First-principles data

According to r2SCAN, H at an interstitial site in MoN (Pnma, No. 62) (another low-energy configuration, H with 1 neighboring N, 1.08 Å from the closest N site of the perfect crystal) (remark: not checked against measurements) has a relative energy E_rel with respect to the site most favoured by r2SCAN (H with 3 Mo and 4 N neighbours, no zero-point correction) of 0.11 eV.
At the r²SCAN on r²SCAN+rVV10 geometries level, reacted O3 (split into O (on Si) and 2 × O (on Ni and Si)) on bare NiSi(010), in the setting Pnma, whose b is the shortest axis (coverage 0.89 per nm²) (remark: the thin slab distorts; the surface is metastable, as it has a lower form; other products may be lower) shows a work function (WF) of the surface with the adsorbed species of 5.07 eV.
According to ωB97M-V//ωB97X-D3(BJ), WOF2⁺ → WOF⁺ + F (gas phase) (remark: not checked against measurements) has a D(0 K) of 5.67 eV.
At the LAK on r²SCAN geometries level, a Zn atom (bonded to 4 O; 3.23 Å from the defect) at an O vacancy holding one H (charge -1; as H on metal; the missing O was bonded to 3 In and 1 Zn; nearest metals Zn at 1.7 Å, In at 2.1 Å, In at 2.4 Å, In at 2.5 Å and In at 3.5 Å) in a-In–Ga–Zn–O with cation ratio In:Ga:Zn = 3:1:2 (remark: such values missed their lab check; a learned potential made the glass; it may ionize in a larger cell; metals trap two of the electrons, and in HSE06 such forms are almost never as stable as charge +1) shows a C_Q(⁶⁷Zn) of 27.7 MHz.